{"formula": "NbRuCoAg", "sg": "No. 47", "xc": "optB86b-vdW", "remark": "doubtful: it includes the strain energy of another functional's geometry", "formation energy [eV per atom]": 0.1}
{"formula": "YNi6Ge6", "sg": "No. 191", "case": "(10-11)-oriented surface, 3.8 Å thick layer", "xc": "PBEsol", "surface energy [J/m²]": 1.5}
{"formula": "Rb2AgFeF6", "sg": "No. 225", "case": "Mg_{Ag} defect, 1 of 4 replaced", "xc": "r2SCAN", "remark": "not the ground state; doubtful", "substitution energy [eV]": -5.0}
{"formula": "ordered Si0.5Sn0.5", "sg": "No. 82", "case": "Co_{Si} defect (next to 4 Si), 1 of 15 replaced", "xc": "r2SCAN", "lattice constant a [Å]": 9.440, "lattice constant c [Å]": 5.963, "mean distance from the doped site to its 4 nearest neighbours [Å]": 2.235, "change in volume per atom [%]": -1.116}